1. LiORb (P4/nmm, #129), (001) surface plane: HSE06, with the vacuum from r2SCAN+rVV10 ionization energy (HSE06) 1.48 eV, E_vac − E_C (HSE06) -1.82 eV
2. chalcopyrite CdSiAs2 (I-42d), (110) surface: HSE06, with the vacuum from r2SCAN+rVV10 ionization energy (HSE06) 5.30 eV, HSE06 electron affinity of the most stable surface 3.60 eV; vs observed: CdSiAs2 (chalcopyrite, I-42d): electron affinity = 3.85 eV
3. CdBr2 (R-3m), (0001) surface: HSE06, with the vacuum from r2SCAN+rVV10 ionization energy (HSE06) 7.94 eV, HSE06 electron affinity of the most stable surface 3.85 eV
4. CuI3TeZn2 (Pmm2, #25), (010) surface plane: HSE06, with the vacuum from r2SCAN+rVV10 ionization energy (HSE06) 6.09 eV, HSE06 electron affinity of the most stable surface 4.22 eV
5. PbMgGe2Cl14 (P-31c), (0001) surface: HSE06, with the vacuum from r2SCAN+rVV10 ionization energy (HSE06) 9.04 eV, HSE06 electron affinity of the most stable surface 6.09 eV
6. I2NbS2 (P-1, #2), (001) surface plane: HSE06, with the vacuum from r2SCAN+rVV10 ionization energy (HSE06) 5.97 eV, HSE06 electron affinity of the most stable surface 3.77 eV
7. Hg4In3Ga5S16 (I-4), (110) surface: HSE06, with the vacuum from r2SCAN+rVV10 ionization energy (HSE06) 7.45 eV, E_vac − E_C (HSE06) 5.01 eV
8. lanthanum oxide iodide (P4/nmm, #129), (001) surface plane: HSE06, with the vacuum from r2SCAN+rVV10 ionization energy (HSE06) 6.94 eV, HSE06 electron affinity of the most stable surface 2.53 eV